ZnAl₂O₄ spinel [Fd3̄m, no. 227], point defect Cu_Zn, site fraction 1/8; r2SCAN+D3(BJ)-ATM; total magnetization of the cell 1 μB
Ge₂Si [P31m, no. 157], point defect Mn_Si, site fraction 1/12; MS2 (remark: doubtful); total magnetization of the cell 3.041 μB
MnPd₁₄Ga [P4/mmm, no. 123], point defect Cd_Pd (site 2 of 5), site fraction 1/28; v2-sregTM (remark: doubtful); total magnetization of the cell 11.78 μB
ZnSiO3 [Ibam], V substituting for Zn, 1 in 8; AM05 (remark: doubtful: the moment doesn't fit the electron count, so bands are partly filled on this k-mesh); total magnetization of the cell 2.889 μB; maximum site-projected spin moment 2.464 μB
cubic TaC, point defect Cr_Ta, site fraction 1/16; DFT-r2SCAN (remark: doubtful); total magnetization of the cell 2.143 μB
Mg₄Zn₄S₇Se [P3m1, no. 156], point defect V_Zn⁰ (site 2 of 4), 48 atoms/cell; DFT-r2SCAN; total magnetization of the cell 1.999 μB; maximum site-projected spin moment 0.345 μB
Sr2SiCN4 [C2/m], Ga substituting for Si, 1 in 4; DFT-r2SCAN; total magnetization of the cell 0.999 μB; maximum site-projected spin moment 0.344 μB
MgZn₂O₃ [Amm2, no. 38], point defect V_Mg⁰ (site 2 of 2), 24 atoms/cell; rVV10; total magnetization of the cell 1.997 μB; maximum site-projected spin moment 0.393 μB
In₂GaAlAs₄ [I4̄2m, no. 121], point defect Pb_Ga, site fraction 1/5; r2SCAN+rVV10 (remark: doubtful); total magnetization of the cell 0.250 μB; maximum site-projected spin moment 0.026 μB
GaTaO₄ [Cmmm, no. 65], point defect N_O (next to 1 Ga and 2 Ta), site fraction 1/16; DFT-PBEsol; total magnetization of the cell 1 μB; maximum site-projected spin moment 0.551 μB
Zr2N2O [I4/mmm], neutral N interstitial, 25-atom cell; DFT-PBEsol; total magnetization of the cell 1 μB; maximum site-projected spin moment 0.298 μB
MgCoF₅ [C2/c, no. 15], point defect Au_Mg, site fraction 1/8; DFT-PBEsol (remark: not the ground state); total magnetization of the cell 31 μB; maximum site-projected spin moment 3.044 μB
β-PtO₂, point defect V_Pt⁰, 24 atoms/cell; DFT-HSE06; total magnetization of the cell 4 μB; maximum site-projected spin moment 0.590 μB
ScInGaN₃ [Cc, no. 9], point defect V_In⁰, 36 atoms/cell; OFR2; total magnetization of the cell 3 μB; maximum site-projected spin moment 0.566 μB
Al₂BP₂As [I4̄m2, no. 119], point defect Ge_B, site fraction 1/5; LAK (remark: doubtful); total magnetization of the cell 0.999 μB
Ba₂LaFeO₆ [Fm3̄m, no. 225], point defect Rb_Ba, site fraction 1/8; DFT-PBEsol (remark: not the ground state); total magnetization of the cell 13 μB; maximum site-projected spin moment 2.288 μB
BaZnP₂O₇ [P1̄, no. 2], point defect Ga_Zn, site fraction 1/4; DFT-r2SCAN; total magnetization of the cell 1 μB; maximum site-projected spin moment 0.258 μB
Ca₃GeN₃ [R3̄, no. 148], point defect V_N⁰, 28 atoms/cell; DFT (LDA) (remark: doubtful); total magnetization of the cell 0.002 μB; maximum site-projected spin moment 0.000 μB
Ba₂ZnO₃ [C2/c, no. 15], point defect C_O (site 1 of 4), site fraction 1/12; DFT-PBEsol; total magnetization of the cell 2 μB; maximum site-projected spin moment 0.945 μB
Hf₃VAl₂C₂ [P3m1, no. 156], point defect Va_Al⁰ (next to 6 Al and 6 Hf), 32 atoms/cell; HSE12s (remark: doubtful); total magnetization of the cell 4.293 μB
HfPt3S8 [C2/m], Bi substituting for Pt (site 2 of 2), 1 in 9; HLE16; total magnetization of the cell 1 μB; maximum site-projected spin moment 0.152 μB
SrRuOsO₆ [P312, no. 149], point defect N_O, doped with 16.7% nitrogen; HSE12s (remark: doubtful); total magnetization of the cell 1 μB; maximum site-projected spin moment 1.679 μB
ordered Sc₀.₂In₀.₈N [Cm, no. 8], point defect V_N⁰ (site 2 of 5), 30 atoms/cell; DFT-PBEsol (remark: doubtful: the moment doesn't fit the electron count, so bands are partly filled on this k-mesh); total magnetization of the cell 0.557 μB; maximum site-projected spin moment 0.036 μB
gamma-Sr₂GeSe₄, point defect I_Se (3-fold site), site fraction 1/16; vdW-DF2; total magnetization of the cell 0.996 μB; maximum site-projected spin moment 0.258 μB
Cs₂TeO₂F₄ [C2/m, no. 12], point defect V_Cs⁰, 36 atoms/cell; DFT-r2SCAN; total magnetization of the cell 1 μB; maximum site-projected spin moment 0.207 μB
In4NAs3 [P-4m2], neutral In vacancy (next to 2 N), 32-atom cell; DFT-r2SCAN (remark: doubtful: the moment doesn't fit the electron count, so bands are partly filled on this k-mesh); total magnetization of the cell 1.74 μB; maximum site-projected spin moment 0.788 μB
CaTi2O4-type MgAl₂O₄, point defect Ta_Mg, site fraction 1/10; PBEsol+SOC; total magnetization of the cell 0.995 μB; maximum site-projected spin moment 0.668 μB; highest atom-resolved orbital moment m_L in absolute value 0.168 μB
zeta-V₂O₅, point defect Hᵢ⁰, 42 atoms/cell; DFT-PBEsol (remark: doubtful); total magnetization of the cell 0.324 μB; maximum site-projected spin moment 0.067 μB
rhombohedral BiAlO3 [R3c], Se substituting for Bi, 1 in 8; TM; total magnetization of the cell 1 μB; maximum site-projected spin moment 0.392 μB
SrAl₄O₇ [C2/c, no. 15], point defect Ag_Sr, site fraction 1/4; TM; total magnetization of the cell 1 μB; maximum site-projected spin moment 0.439 μB
ScIn₆GaN₈ [Pm, no. 6], point defect Nᵢ⁰, 32 atoms/cell; TASK; total magnetization of the cell 1 μB; maximum site-projected spin moment 0.396 μB
VTaO₄ [P2/c, no. 13], point defect Va_V⁰, 24 atoms/cell; r2SCAN+D3(BJ); total magnetization of the cell 3 μB; maximum site-projected spin moment 0.891 μB